Computed values

mBEEF run on Hf2VW3 (P4/mmm, no. 123), on the lattice of Ta2VW3 finished: calculated E_gap = 0.00 eV
PET-OMat-S (machine-learned potential) run on Ni5Al6 (Immm, no. 71) finished: lowest q = 0 optical phonon frequency ν_opt (minus sign if imaginary) = 135.3 cm^-1
OFR2 run on FeInO4 (I4_1md, no. 109) (remark: doubtful: it includes the strain energy of another functional's geometry) finished: formation energy per atom = -1.24 eV/atom
DFT-HSE06 run on Hf3Ta4N7 (C2/m, no. 12) finished: electronic density of states near the Fermi level (within about 0.4 eV) = 0.185 states/eV per atom